DFT results

| formula | space group | case | functional | result |
|---|---|---|---|---|
| tetragonal Al₃CuAs₂Se₂ | P4̄m2, tetragonal | calculated at 300 K | r²SCAN | size of cubic forces relative to harmonic forces in per cent for classical thermal motion 18; four-phonon scattering as a percentage of all scattering of heat-carrying phonons 17; percentage of κ_lat carried by phonon coherences 1 |
| CaCl2-type CaBr₂ | - | - | r2SCAN and r2SCAN+rVV10 | electronic dielectric constant 3.07; lattice contribution to the permittivity ε_latt 3.67; optical refractive index 1.75; birefringence Δn 0.021; reflectivity below the band gap 0.075; electronic polarizability 9.39 Å³ per formula unit |
| MgFeAlO4 | P4122 | at 600 K | r2SCAN+U | phonon thermal conductivity (κ_ph) 9.2 W/(m K); isotopically pure lattice thermal conductivity 9.3 W/(m K); phonon thermal conductivity κ_ph in grains of size 100 nm 5.8 W/(m K); phononic thermal diffusivity 2.5 mm²/s; C_V/V 3.72 MJ/(m³ K); anharmonic phonon linewidth as a percentage of phonon frequency (weighted by heat capacity) 2.7 |
| triclinic Al₂Ru₃Si₃ | P1̄, triclinic | - | HSE06+SOC | intrinsic carrier concentration at 300 K 1.1e+14 cm⁻³; intrinsic carrier concentration at 600 K 1.9e+17 cm⁻³; intrinsic carrier concentration at 900 K 3.5e+18 cm⁻³ |
| tetragonal Zn₂NiSc₃ | P4/mmm, tetragonal | - | r²SCAN | RMS Fermi speed 0.48 ×10⁶ m/s; ω_log 12 meV; ħω̄_2 17 meV; Eliashberg function moment 2∫ω α²F(ω) dω 130 meV²; λ-weighted median phonon energy 11 meV; highest phonon energy ħω_max 33 meV |
| LiGeTaO5 | P21/c | - | r²SCAN | static dielectric constant ε_0 18 |
| cubic Ag₃PS₄ | P4̄3n, cubic | CB electrons | r2SCAN+SOC | thermopower S with 1e+18 carriers/cm³ at 900 K -458 μV/K; thermopower S with 1e+19 carriers/cm³ at 900 K -267 μV/K; thermopower S with 1e+20 carriers/cm³ at 900 K -114 μV/K |
| rosiaite-type CaSb₂O₆ | - | calculated at 300 K | r²SCAN | median phonon MFP for thermal transport 45 nm; median speed of heat-carrying phonons 3.0 km s⁻¹; κ-weighted median phonon relaxation time 14 ps |